DFT results

MgNiZn2 (I4/mmm)
functional: r²SCAN
energy of formation: -0.16 eV/atom

YCu6O8 (Fm-3m)
functional: r²SCAN
field gradient Vzz (O): -12.8 ×10²¹ V/m²
field gradient's asymmetry (O): 0.13
quadrupole coupling size (O): 7.92 MHz
highest NQR line (O): 2.37 MHz

EuAtCl (Pnma)
functional: r²SCAN+rVV10
mean Bader basin volume (Eu): 21.2 Å³
mean Bader basin volume (At): 44.8 Å³
mean Bader basin volume (Cl): 27.5 Å³

CoRh4ZnGa2 (P4/mmm)
functional: r²SCAN
resistivity times mean free path along worst axis: 21.7 ×10⁻¹⁶ Ω m²
spin polarisation of current: 48 %

La3Au2O (C2/c)
functional: r²SCAN
unscreened plasma energy of free electrons: 2.36 eV
least unscreened plasma energy over polarisations: 2.08 eV
lowest plasmon: 11.77 eV
plasmonic quality −ε1/ε2 at 633 nm: 0.54
sunlight absorbed by an opaque piece: 45 %
daylight through a 10 nm film: 48 %

BaSr3Cu4 (P3m1)
functional: r²SCAN+rVV10
colour CIELAB (L*): 83
colour CIELAB (a*): 2
colour CIELAB (b*): 17
colour CIELAB (C*): 17

YMgCo (C2/m)
functional: r²SCAN
electrons per atom (filled shells, Y 4d): 2.3
band centre from the Fermi level (filled shells, Y 4d): -1.55 eV
electrons per atom (filled shells, Co 3d): 7.9
band centre from the Fermi level (filled shells, Co 3d): -2.17 eV

Ti3Ir4Zn (Pmma)
functional: r²SCAN
unscreened plasma energy of free electrons: 3.62 eV
least unscreened plasma energy over polarisations: 1.98 eV
lowest plasmon: 13.93 eV
sunlight absorbed by an opaque piece: 44 %
daylight through a 10 nm film: 17 %
width of hyperbolic range: 0.00 eV

Sc2Ru5SnB2 (P4/mbm)
functional: r²SCAN
states at the Fermi level per eV per atom of its element (Sc 3d): 0.40
states at the Fermi level per eV per atom of its element (Ru 4d): 1.20
states at the Fermi level per eV per atom of its element (Sn 5s): 0.013
states at the Fermi level per eV per atom of its element (Sn 5p): 0.19
states at the Fermi level per eV per atom of its element (B 2p): 0.19

C14H15BrO4S (P-1)
functional: r²SCAN+rVV10 shifted to the HSE06 gap
refractive index at long wavelengths: 1.74
electronic permittivity: 3.02
refractive index at 589 nm: 1.78
birefringence at long wavelengths: 0.271
birefringence at 589 nm: 0.311
Abbe number: 26

Ba2SrWN4 (Pmn21)
functional: r²SCAN
mean electron mass: 1.10 m_e

Sr3Ir (Cmcm)
functional: r²SCAN+rVV10
reflectance (450 nm): 43 %
reflectance (550 nm): 49 %
reflectance (633 nm): 50 %
reflectance (650 nm): 51 %